PBEsol gives NbMn2 Laves phase a density of states within about 0.4 eV of the Fermi level of 1.449 states/eV per atom.

PBEsol predicts that Zn2STe in R3m, #160 ((0001) in-plane biaxial strain of -0.8%) (remark: doubtful: the gap is so narrow that the bands may be inverted) has a hole mass (harmonic mean over directions) of 0.183 m_e.

PET-OMat-S (machine-learned potential) predicts that Cd2SSe in P3m1 (on the lattice of Hg2SSe) (remark: without LO-TO splitting) has a highest zone-center phonon frequency of 234 cm⁻¹.

MACE-MPA-0 (machine-learned potential) gives SnSi3C2Ge2 in Pmm2, #25 ((001) in-plane biaxial strain of +1%) (remark: doubtful: it relaxed to a cell whose proportions differ from the given one's by over 8%) an energy relative to the unstrained cell of 1.071 meV/atom and a mean in-plane stress, positive in tension of 1.039 GPa.

PBEsol predicts that an atomically thin sheet of InGaTe2 has a theoretical band gap of 1.40 eV.

r2SCAN+D3(BJ) predicts that ZnSn5O6 in Cm, #8 (pressurized to 10 GPa) has a volume of 14.3 Å³ per atom.

PBE predicts that MgHgSe2 in P3m1 has a lowest optical phonon at the zone centre (negative if imaginary) of 34.39 cm⁻¹.

LDA predicts that ZnSiN2 in P21/c (-1% biaxial strain in the (001) plane) has an energy relative to the unstrained cell of 2.350 meV/atom and a mean in-plane stress, positive in tension of -3.616 GPa.

r2SCAN+rVV10 predicts that TiPt in Pm-3m, #221 (fixed HfPt cell) has a density of states within about 0.2 eV of the Fermi level of 1.506 states/eV per atom, a mean Fermi velocity of 3.525 10⁵ m/s, a spin polarisation near the Fermi level of 45.92 % and a largest spin moment on one atom of 0.681 μB.

PBE+D3(BJ) gives GeSSe in P3m1, #156 ((0001) plane strained biaxially by -2.4%, remaining dimensions unchanged) (remark: without LO-TO splitting) a highest zone-center phonon frequency of 368 cm⁻¹.

LDA gives γ-CuI a theoretical smallest direct gap of 1.087 eV. In the lab, it shows a band gap of 3.12 eV (γ, zincblende, 0 K, direct).

PBE predicts that Li2TaVO6 in P4/m, #83 has a formation energy of -2.38 eV per atom.